crystal	system	functional	remark	result
amorphous SiO2 film between (111)-oriented platinum electrodes	O atom (bonded to 1 Si at 1.62 Å and 2 Pt at 2.15 to 2.23 Å; 1.7 Å into the amorphous SiO2 from the electrode's outer plane) in a stack	LAK ΔSCF on r2SCAN geometries	atoms' shifts narrowly missed their lab check; one small model of the interface; the stack has a lower, rebuilt form; the oxide's binding energies are probably too high	core-level O 1s binding energy (from the Fermi level, calibrated to one measured line) 529.82 eV
vanadium on W's site beside O on Se's site in free-standing monolayer 2H-WSe2	-	dielectric-dependent range-separated hybrid r2SCAN	a charge is only barely stable	most stable charge with Fermi level in mid gap -1 e; highest stable charge 1 e; lowest stable charge -1 e